Simulation summary

Crystal, Symmetry, Case, Method, Result
Cu2PS4 (213), I-42m, -, r²SCAN, E_surf 0.4 J m⁻²
Hf2AuN, P63/mmc, beryllium in an interstitial position (Be_i), r²SCAN, interstitial beryllium binding energy 0.92 eV; ΔV_rel(Be_i) 4.8 Å³; change in total magnetic moment of the cell on adding one Be atom 0.00 Bohr magnetons
Cd8InAl7Sb8Te8 (-411), P1, -, r²SCAN, E_surf 0.4 J m⁻²
GdWSi, P4/nmm, -, r²SCAN, V/N 20 Å³/atom
Ag16Al15AsTe8Se24 (110), P1, -, r²SCAN, E_surf 0.4 J m⁻²
Ge3As2P, C2/m, -, "the study of doping limits (r2SCAN+rVV10, against HSE06's band edges)", n-type Fermi-level limit below EC 0.12 eV; p-type pinning energy relative to the VBM -0.36 eV; minimum of the electron and hole doping limits -0.36 eV
Na3Ba7Ir2, Cmmm, -, r²SCAN, shear modulus μ 9 GPa; Young's modulus E 22 GPa
Th5Cu6, Cmmm, (010) surface, r²SCAN, E_surf 1.1 J m⁻²
ordered Sr0.5Ca0.5O2, C2/m, -, HSE, calculated minimum direct band gap 4.69 eV
B3 BeTe (110), -, -, RPBE, hydrogen adsorption energy calculated with the RPBE functional 1.28 eV
Dy5Zn3 (102), I4/mcm, -, r²SCAN, electron work function 3.3 eV
MgB2C2, Cmce, -, "the study of doping limits (r2SCAN+rVV10, against HSE06's band edges)", p-type pinning energy relative to the VBM 0.49 eV; n-type Fermi-level limit below EC -0.38 eV
Ag6(TeO6)(O2), R-3, -, r²SCAN, shear modulus μ 11 GPa; Young's modulus E 30 GPa
Cs2CdSe2, Ibam, -, HSE, calculated band gap 2.9 eV
InTi15O32, P-4m2, -, r2SCANh, ρ_calc 4.04 g/cc; energy above the convex hull of competing phases 52 meV atom⁻¹
BaAuSn3 (112), I4mm, -, r²SCAN, O adsorption energy (r2SCAN) -0.007 eV; r²SCAN adsorption energy of OOH 2.86 eV; difference in adsorption energy (O minus OOH) at the r2SCAN level -2.87 eV